Calculated properties

| Crystal | Symmetry | Case | measured | Theory | Result |
|---|---|---|---|---|---|
| hexagonal Ni2In | P6_3/mmc | - | a = 4.18, c = 5.15 Å (NiAs type, composition may deviate from nominal) | DFT-PBEsol | mass per unit volume 9.586 g/cc; average nearest-neighbor distance ⟨dNN⟩ 2.493 Å; lattice constant a 4.244 Å; lattice parameter c 5.158 Å; average of the 11 shortest interatomic distances from the In site 2.647 Å |
| WMoN2 | P-6m2 | P-6m2 order with 62% unlike pairs | - | DFT-r2SCAN | mass per unit volume 12.54 g/cc; average nearest-neighbor distance ⟨dNN⟩ 2.171 Å; lattice constant a 5.720 Å; lattice parameter c 5.754 Å |